Simulation summary

At the r²SCAN level, Y3Sc5 (space group Pmm2) shows a formation energy of 0.04 eV/atom. At the r²SCAN level, ZnGe$_2$As$_3$ (space group #9) shows a formation energy of -0.05 eV/atom.